Simulation summary

β-Si3N4 [P63/m], Rh on Si's site, in its lowest form at each charge by HSE06 (remark: not checked against measurements) => transition level above valence band (0/-1) 2.15 eV, pressure coefficient of the transition level's height above the valence band (0/-1) 17 meV/GPa, pressure coefficient of the transition level's depth below the conduction band (0/-1) -4 meV/GPa